Calculations on a F-for-O substitution next to an Y-for-Zr substitution in monoclinic zirconia (charge -1, spin 1/2, on the O site with 3 Zr at a mean 2.09 Å, about C1 symmetry, nucleus: Zr with 6 O at 2.09 to 2.30 Å and 1 F at 2.18 Å, with the most spin) with r²SCAN on HSE06 geometries (remark: hardly checked against measurements for such a metal; the orbital term is left out, and may be large; the isotropic part lacks core polarization; in a test radical the isotropic part was over 25% off the all-electron value) yield an axial ⁹¹Zr hyperfine coupling b (A∥ = a + 2b) of -8.66 MHz.

Calculations on a La-for-Hf substitution next to an O monovacancy in ordered Hf0.5Zr0.5O2 (Pc, monoclinic) (polar orthorhombic phase, Hf and Zr in alternate (001) planes, charge +2, spin 1/2, on the O site with 2 Hf and 1 Zr at a mean 2.11 Å, about C1 symmetry, nucleus: O with 2 Hf at 2.14 to 2.20 Å, 1 Zr at 2.28 Å and 1 O at 2.33 Å, with the most spin) with r²SCAN on HSE06 geometries (remark: the defect's images may have set the spin's place) yield a quadrupole coupling eQVzz/h of ¹⁷O of -8.67 MHz and a net spin on the atom (in its Voronoi cell) of 0.567 electrons.

With r²SCAN on r²SCAN+rVV10 geometries, we obtain for the reaction Si-O + HBr → Si-Br + H-O of one molecule with one Si-O bond in borophosphosilicate glass with three B and two P to 14 Si (modelled as Si28B6P4O75) (mean over 3 typical bonds) (remark: barely checked against measurements; the glass is a bond-switching model; probably about 0.2 eV too low, to judge by coupled cluster on molecules; at some sites the attacked bond doesn't fully break) a transition-state energy (relative to the free gas and the empty glass) of 2.04 eV and an activation barrier (from the molecule's lowest state beside the bond) of 2.06 eV.

Calculations on a Ga atom (neighbours O at 1.80, 1.84, 1.87 and 1.90 Å; nearest metal In at 3.04 Å; 4.0 Å from the defect) at an O vacancy with one H 2.3 Å away (charge 0; as H on metal; the missing O was bonded to 2 In and 1 Ga; the metals nearest to the vacant site are Ga at 1.6 Å, In at 1.9 Å, In at 3.3 Å, In at 3.4 Å and Ga at 3.6 Å) in a-InGaZnO (In:Ga:Zn = 2:3:1) with DFT-r2SCAN (remark: not checked against measurements; a learned potential made the glass; this method's Ga and In couplings were 30 to 70% too small in two measured radicals; the isotropic part lacks core polarization; this form is never the stable one in HSE06) yield an isotropic ⁶⁹Ga hyperfine coupling of 45.6 MHz, a principal ⁶⁹Ga hyperfine value (smallest in size) of 43.7 MHz, a principal ⁶⁹Ga hyperfine value (middle in size) of 43.9 MHz and a principal ⁶⁹Ga hyperfine value (largest in size) of 49.1 MHz.

With DD-PBE0 on HSE06 geometries, we obtain for a substitutional Sn atom next to a Cu interstitial in silicon (Si) (charge 0, spin 1/2, about C2v symmetry, nucleus: Cu with 9 Si at 2.44 to 2.79 Å and 1 Sn at 2.77 Å, part of the defect and with the most spin) (remark: probably depends on the cell's size) a net spin on the atom (in its Voronoi cell) of 0.099 electrons.

Calculations on decomposition of Si3H8* to SiH3SiH2* + SiH3* on C54-structured TiSi2(111) with Si termination and a precoverage of 1.7 C6H6/nm² (1.82 nm² cell) with r²SCAN+rVV10//rev-vdW-DF2 (remark: the same calculation in rev-vdW-DF2 missed its lab check on clean surfaces' barriers; a pose with a barely broken bond is lower; an adsorbed state may be short-lived; it may split as it lands) yield an activation barrier from the adsorbed reactant of 0.60 eV.

With PBEsol on r²SCAN geometries, we obtain for interstitial In in amorphous TaB2 (relaxed from the largest voids, mean over sites) (remark: the same calculation in r2SCAN missed its lab check; a learned potential made the glass; other atoms move most in some hops; single hops understate the barrier to diffusion) a barrier of the easiest single hop of 2.39 eV and a solution energy at the easiest hop's saddle (against bulk In) of 5.77 eV.

With DFT-r2SCAN, we obtain for a Zn atom (bonded to 5 O; to 4 O without the defect; 2.55 Å from the defect) at interstitial H (charge +1; as a hydroxyl; nearest metals Ga at 2.4 Å, Zn at 2.5 Å, Zn at 2.5 Å, Ga at 2.6 Å and Ga at 2.8 Å) in amorphous Ga-Zn-O with Ga:Zn = 5:1 (remark: not checked against measurements; a learned potential made the glass; without the cell's charged background, about 0.2 eV higher per unit of positive charge; with the core hole its sign may differ) an initial-state Zn 1s binding-energy shift (relative to its element's mean in the defect-free film) of 0.46 eV and an initial-state Zn 1s binding-energy shift (relative to the same atom without the defect) of 0.39 eV.